DFT results

Formula	Symmetry	System	Theory	Remark	Electron affinity [eV]
BaSe3	Cmcm	(001) surface, 14.6 Å film	HSE06	-	3.50
CsLiZrF6	P312	(11-20) surface, 8.2 Å film	HSE06	-	1.99
Sc2Te3	C2/c	(010) surface, 6.1 Å film	r²SCAN	-	3.91
Ga3AlN4 (11-20)	R3m, rhombohedral	film 6.3 angstroms in thickness	optB88-vdW	-	4.02
BiGaO3 (001)	P21/c, monoclinic	film 3.8 angstroms in thickness	PBEsol	-	2.67
CuSe2Cl	P21/c	sheet, 5 layers	r2SCAN+D3(BJ)	-	4.96
Na3HoCl6 (010)	P21/c, monoclinic	film 3.6 angstroms in thickness	HSE03	-	3.83
K2CdGeO4 (100)	I-4, tetragonal	film 14.7 angstroms in thickness	LDA	-	3.88
InGaTe3	Cc	(010) surface, 19.2 Å film	HSE06	-	4.11
BeCd3S4 (100)	I-42m, tetragonal	film 8.4 angstroms in thickness	HSE06	-	5.09
Ge3Si (110)	I-42d, tetragonal	slab thickness 4.0 Å, H-passivated	HISS	-	2.45
Rb2NaRhF6 (110)	Fm-3m, cubic	film 12.0 angstroms in thickness	N12	-	3.43
ilmenite-type ZnGeO3 (10-11)	R-3, rhombohedral	film 12.4 angstroms in thickness	PBEsol	-	5.41
β-RbCrCl3 (100)	-	film 18.0 angstroms in thickness	r²SCAN	not the ground state	2.90
CdZnTe2 (010)	Pmc21, orthorhombic	film 7.7 angstroms in thickness	PBEsol	-	3.59
CdVO3 (100)	Pnma, orthorhombic	film 21.4 angstroms in thickness	BEEF-vdW	-	3.76